First-principles data

| Crystal | Symmetry | Method | Result |
|---|---|---|---|
| Ni$_{2}$InSn | Pmm2 | DFT-r2SCAN | average Bader charge of Ni -0.35 e; average Bader charge of In 0.35 e; average Bader charge of Sn 0.35 e |
| SiTeCl | C2/m | r²SCAN+rVV10 | average Bader charge of Si 1.24 e; average Bader charge of Te -0.47 e; average Bader charge of Cl -0.77 e |
| C$_{3}$H$_{10}$CaCl$_{2}$N$_{2}$O$_{4}$ | P$\bar{1}$ | r²SCAN+rVV10 | average Bader charge of Ca 1.66 e; average Bader charge of C 1.02 e; average Bader charge of O -1.29 e; average Bader charge of N -1.32 e; average Bader charge of H 0.46 e; average Bader charge of Cl -0.77 e |
| Na$_{3}$YBi$_{2}$S$_{6}$ | C2/m | DFT-r2SCAN | average Bader charge of Na 0.87 e; average Bader charge of Y 2.04 e; average Bader charge of Bi 1.39 e; average Bader charge of S -1.24 e |